DFT results

Ac3H3I2ClBr3 (Cm) was studied in HISS+SOC, where its computed Eg equals 5.1 eV.
TlMgYCl6 (P312, No. 149) was studied in r²SCAN+SOC, where its mean atomic volume equals 30 Å³ per atom.
Within PET-OMAD-S (machine-learned potential), Zn4SSe2Te (Pmm2) is found to have a shear modulus (VRH average) of 27.48 GPa, a Young's modulus E in the Hill approximation of 71.63 GPa, a highest Γ-point phonon frequency of the simulation cell of 298.8 cm⁻¹, a Voigt-Reuss-Hill Poisson ratio ν_VRH of 0.303, a vL (polycrystal) of 4.296 km s⁻¹ and a polycrystalline transverse sound velocity of 2.284 km s⁻¹.
Within r²SCAN+D3(BJ)-ATM, MgMoO4 (P21/c, No. 14) is found to have an electron effective mass m* of 3.36 m0.
Within PBEsol+DMFT, Ca2CuO3 (Immm, No. 71) (biaxially strained by -1% in the (100) plane) is found to have a largest persistent d-electron local moment in the paramagnet of 0.738 μB and a largest instantaneous d-shell moment m_inst of 0.901 μB.
Within GGA-PBEsol, Na2In3BrCl4 (C2/m, No. 12) is found to have an orientationally averaged effective hole mass (harmonic average) of 0.856 m0, a shear modulus (VRH average) of 6.07 GPa, a Young's modulus E in the Hill approximation of 16.40 GPa, a highest Γ-point phonon frequency of the simulation cell of 187.7 cm⁻¹, a formation energy referenced to the C2/m phases of Na2In3Br5 and Na2In3Cl5 of -0.172 meV per atom and a Voigt-Reuss-Hill Poisson ratio ν_VRH of 0.351.
Within PET-OMat-S+D3(BJ) (machine-learned potential), ordered Ga0.5Al0.5As (C2/m, No. 12) is found to have a mean atomic volume of 23 Å³ per atom.
TaPt8 (I4/mmm) (+1.6% uniaxial strain along [100]) was studied in HSE12, where its density of states within about 0.2 eV of the Fermi energy equals 0.547 states/eV per atom, its strain energy per atom equals 2.370 meV per atom and its uniaxial stress (+ tensile, − compressive) equals 3.004 GPa.